Computed values

According to r2SCAN meta-GGA, In2N7P3 (space group Cmc2_1, no. 36) has a total magnetic moment per atom of 0.00 μ_B/atom.

According to r2SCAN+rVV10, AlCuSe8Zn6 (space group F-43m, no. 216) has a total magnetic moment per atom of 0.00 μ_B/atom.

According to r2SCAN meta-GGA, HfTi5C3 (space group C2/m) has a total magnetic moment per atom of 0.00 μ_B/atom.

According to r2SCANh, In23MgS48Sc7Tc (space group R3, no. 146) (remark: the magnetic order is undecided) has a total magnetic moment per atom of 0.04 μ_B/atom.

According to r2SCAN+rVV10, Mg2S4Sn (space group P4_122, no. 91) has a total magnetic moment per atom of 0.00 μ_B/atom.

According to HSE06 hybrid DFT, TaVO4 (space group I-4m2) has a total magnetic moment per atom of 0.00 μ_B/atom.

According to r2SCAN+U+rVV10, N2NiO6 (space group P-1, no. 2) has a total magnetic moment per atom of 0.00 μ_B/atom.

According to r2SCAN+rVV10, Ca3OSi (space group P6_3/mmc, no. 194) has a total magnetic moment per atom of 0.00 μ_B/atom.

According to r2SCAN meta-GGA, As2Cu8KSi6Sm3 (space group P4/mmm, no. 123) (remark: 4f moments left out) has a total magnetic moment per atom of 0.00 μ_B/atom.

According to r2SCAN+rVV10, ordered Hg0.2Zn0.8Te (space group R3m, no. 160) has a total magnetic moment per atom of 0.00 μ_B/atom.

At the r2SCAN+rVV10 level, Na3Pt (space group P6_3/mmc, no. 194) shows a total magnetic moment per atom of 0.00 μ_B/atom.

According to HSEsol, Ag8CuGa7Mg15S32Sn (space group P1, no. 1) has a total magnetic moment per atom of 0.00 μ_B/atom.

According to r2SCAN meta-GGA, AsNa4Nb2O12Sb (space group C2, no. 5) has a total magnetic moment per atom of 0.00 μ_B/atom.

At the r2SCAN meta-GGA level, Ni27SbSn26Zr26 (space group F-43m, no. 216) shows a total magnetic moment per atom of 0.00 μ_B/atom.

At the rev-vdW-DF2 level, C11F24S (space group P1, no. 1) shows a total magnetic moment per atom of 0.00 μ_B/atom.

At the r2SCAN meta-GGA level, La4NbO12VZn2 (space group P-1, no. 2) (remark: the magnetic order is undecided) shows a total magnetic moment per atom of 0.10 μ_B/atom.

According to r2SCAN meta-GGA, CsAlO(TeO3) (space group Pnma) has a total magnetic moment per atom of 0.00 μ_B/atom.

According to r2SCAN meta-GGA, Cu2O4W (space group P2/c, no. 13) has a total magnetic moment per atom of 0.00 μ_B/atom.

At the r2SCAN meta-GGA level, Fe4GaPb (space group Amm2) shows a total magnetic moment per atom of 1.71 μ_B/atom.

According to r2SCANh, KSn2I4Br (space group Cmcm) has a total magnetic moment per atom of 0.00 μ_B/atom.

According to r2SCAN+rVV10, AgCoTe4 (space group P2_1/c, no. 14) has a total magnetic moment per atom of 0.07 μ_B/atom.

At the r2SCAN meta-GGA level, CdCuTa4W4 (space group C2/m, no. 12) shows a total magnetic moment per atom of 0.00 μ_B/atom.

According to optB86b-vdW, MoS2TaTe2 (space group P-3m1, no. 164) has a total magnetic moment per atom of 0.00 μ_B/atom.

At the DFT (PBEsol) level, Co4Ni15OsPt20 (space group I4/m) shows a total magnetic moment per atom of 0.58 μ_B/atom.